First-principles data

Q: What does HSE06 ΔSCF give for a Si atom (bonded to 1 O at 1.64 Å and 3 C at 1.88 to 1.90 Å; 4.1 Å from the defect's centre; 0.7 Å into the 4H-SiC from the interface at the Si face (0001) of 4H-SiC) at interstitial H (charge +1; 4.5 Å into the 4H-SiC from the interface at the Si face (0001) of 4H-SiC) in a stack of SiO2 on the polar planes of SiC (4H polytype) (remark: atoms' shifts narrowly missed their lab check; one small model of the interface; the frozen core made Si's shifts 12% too large in test molecules)?
A: The EB(Si 2p) − ⟨EB⟩(Si 2p inside defect-free 4H-SiC) is 0.89 eV.

Q: What does r2SCAN ΔSCF on HSE06 geometries give for a Si atom (bonded to 1 H at 1.50 Å, 1 N at 1.75 Å and 2 Si at 2.33 to 2.35 Å; bonded to the added H; 1.3 Å into the Si from the interface) at a regular Si-Si bond with added H (charge -1; 1.2 Å into the Si from the interface) in a stack of model of the nitrided Si(001)–SiO2 interface (remark: atoms' shifts narrowly missed their lab check; one small model of the interface; atoms move off their sites; the frozen core made Si's shifts 12% too large in test molecules)?
A: The ΔEB(Si 2p) relative to the same atom in the defect-free system is -0.42 eV.

Q: What does PBEsol ΔSCF on r2SCAN geometries give for a substitutional Bi dopant paired with a substitutional Ga dopant in Si-I (charge 0, atom: Si with 3 Si at 2.34 Å and 1 Ga at 2.36 Å, 2.4 Å from the defect) (remark: such values missed their lab check; one k-point can split like atoms by about 0.3 eV; the frozen core may make Si's shifts 10 to 20% too large)?
A: The Si 2p XPS chemical shift relative to the defect-free host is -0.33 eV.

Task: estimate the PBEsol ΔSCF on HSE06 geometries result for the mean line of the regular Si atoms inside the amorphous SiO2 on the channel's upper face in a stack of HfO2/SiO2 on Si(001) (remark: one small model of the interface; the frozen core made Si's shifts 12% too large in test molecules; includes this model's interface dipole).
Answer: EB − ⟨EB⟩ for Si 2p (average taken inside the Si layer) 3.45 eV

Q: What does r2SCAN ΔSCF on HSE06 geometries give for a Si atom (bonded to 1 Ge at 2.38 Å and 2 Si at 2.39 to 2.44 Å; 2.1 Å from the defect's centre; 3.7 Å into the Si0.75Ge0.25 from the interface) at a Si vacancy (charge 0; 4.8 Å into the Si0.75Ge0.25 from the interface) in a stack of SiO2 on Si0.75Ge0.25(001) strained to Si (remark: atoms' shifts narrowly missed their lab check; one small model of the interface; the alloy is an ordered stand-in; the frozen core made Si's shifts 12% too large in test molecules)?
A: The Si 2p XPS peak shift towards higher binding energy from the mean peak position inside defect-free Si0.75Ge0.25 is 0.11 eV.